MgTi4InN2 in P-6m2, (11-20) surface, 6.1 Å film by SevenNet-0 (machine-learned potential) → surface energy per unit area 1.61 J/m²
Sc3Ru2Al in P4/mmm, (1 1 0) face, 6.9 Å thick film by PET-MAD-S 1.6 (machine-learned potential) → surface energy per unit area 1.96 J/m²
PtAg3 in Pm-3m, (311) surface, 6.0 Å film by PET-MAD-S 1.6 (machine-learned potential) → surface energy per unit area 1.33 J/m²
La3NiSi3 in Imm2, (0 1 0) face, 6.5 Å thick film by DFT (r2SCAN) → surface energy per unit area 1.41 J/m²
Tl2HgBr4 in C2/m, (1 0 0) face, 11.8 Å thick film by hybrid DFT (HSE06) → surface energy per unit area 0.12 J/m²
TlAuI6 in C2/m, (100) surface, 14.4 Å film by DFT (r2SCAN) → surface energy per unit area 0.15 J/m²
CeS2 in P4/nmm, (100) surface, 4.0 Å film by SevenNet-0 (machine-learned potential) → surface energy per unit area 0.06 J/m²
SrRh2 in P63/mmc, (10-10) surface, 4.7 Å film by hybrid DFT (HSE06) (remark: doubtful: it includes the strain energy of another functional's geometry) → surface energy per unit area 1.04 J/m²
SrLaCo in Cmcm, (0 0 1) face, 5.9 Å thick film by r²SCAN+SOC (remark: doubtful: it includes the strain energy of another functional's geometry) → surface energy per unit area 0.51 J/m²
BaSrCdPBi in Cmc21, (1 0 0) face, 4.6 Å thick film by DFT (PBEsol) → surface energy per unit area 0.67 J/m²
MgCoO3 in R-3, (0001) face, 9.0 Å thick film by PET-OMat-S (machine-learned potential) → surface energy per unit area 0.74 J/m²
BaIn4Ge2 in P42/mnm, (0 0 1) face, 8.9 Å thick film by DFT (PBEsol) → surface energy per unit area 0.53 J/m²
ordered Ta0.875Nb0.125 in I4/mmm, (1 0 0) face, 7.0 Å thick film by DFT (PBEsol) → surface energy per unit area 2.57 J/m²
Sc5Pt4Ga in P4/mmm, (1 1 0) face, 7.0 Å thick film by DFT (PBEsol) → surface energy per unit area 1.35 J/m²
RuPt in R-3m, (10-11) face, 9.3 Å thick film by HSE12s (remark: doubtful: it includes the strain energy of another functional's geometry) → surface energy per unit area 2.43 J/m²
V11Fe in Immm, (0 0 1) face, 12.4 Å thick film by SevenNet-l3i5 (machine-learned potential) → surface energy per unit area 2.43 J/m²
Nb5Sn in Cmmm, (1 0 0) face, 9.2 Å thick film by AM05 (remark: doubtful: it includes the strain energy of another functional's geometry) → surface energy per unit area 2.24 J/m²
Ba3Ge4 in Immm, (0 1 0) face, 7.5 Å thick film by DFT (r2SCAN) → surface energy per unit area 0.82 J/m²
TiTaGe in I4/mmm, (001) surface, 7.1 Å film by PET-OMat-S (machine-learned potential) → surface energy per unit area 1.19 J/m²
SrCrF6 in R-3m, (11-20) face, 3.6 Å thick film by DFT (r2SCAN) (remark: doubtful: the reference from which the result counts may be unsound) → surface energy per unit area 0.25 J/m²
NbIr in P21/m, (0 0 1) face, 14.6 Å thick film by DFT (r2SCAN) (remark: doubtful: it includes the strain energy of another functional's geometry) → surface energy per unit area 2.29 J/m²
Hf2C in R-3m, (11-20) face, 6.5 Å thick film by WC (remark: doubtful: it includes the strain energy of another functional's geometry) → surface energy per unit area 3.07 J/m²
Y2IrGe in P21/m, (010) surface, 8.2 Å film by hybrid DFT (HSE06) (remark: doubtful: it includes the strain energy of another functional's geometry) → surface energy per unit area 1.31 J/m²
BaPt2Sb2 in C2/m, (1 1 0) face, 14.3 Å thick film by DFT (PBEsol) → surface energy per unit area 0.69 J/m²